Calculated properties

a-InGaZnO4 at a low density of 4.75 g/cm³, Ga atom (with a share of the trapped electrons; neighbours O at 1.84, 1.84 and 1.95 Å; nearest metal In at 2.68 Å; 1.63 Å from the defect) at an O vacancy (charge 0; the missing O was bonded to 1 In and 2 Ga; nearest metals In at 1.6 Å, Ga at 1.6 Å, Ga at 2.5 Å, Ga at 3.3 Å and Ga at 3.6 Å) by r2SCAN ΔSCF (remark: not checked against measurements; a learned potential made the glass; includes a lasting rearrangement of the glass) → core-level Ga 2p binding-energy shift (relative to its element's mean in the defect-free film) -0.82 eV